Computed values

SiH3SiH2SiH2 adsorbed on Si-terminated C54-TiSi2(111) precovered with 3.9 (Cp) per nm², supercell area of 1.82 nm²; rev-vdW-DF2 (remark: an adsorbed state may be short-lived; the layer has a lower arrangement that the search missed); d_min(Si_ads-Si_surf): 2.29 angstrom; shortest Si–Ti bond length between adsorbate and surface: 2.92 angstrom; shortest H–Ti bond length between adsorbate and surface: 1.96 angstrom; longest silicon-hydrogen bond length in the adsorbate: 1.59 angstrom; maximum Si-Si bond length within the adsorbate: 2.37 angstrom
SiBr2CH3 adsorbed on the Si-terminated (10-11) surface of hexagonal MoSi2; rev-vdW-DF2 (remark: some starts fell apart, so it may be short-lived); d_min(Si_ads-Si_surf): 2.37 angstrom; C-H bond length of the adsorbed species: 1.10 angstrom; C-Si bond length of the adsorbed species: 1.86 angstrom; longest silicon-bromine bond length in the adsorbate: 2.26 angstrom
atomic Si adsorbed on Ru(0001) precovered with 11.8 Si per nm², 1.02 nm² cell; rev-vdW-DF2 (remark: the layer has a lower arrangement that the search missed); d_min(Si_ads-Si_surf): 2.35 angstrom; shortest Si–Ru bond length between adsorbate and surface: 2.86 angstrom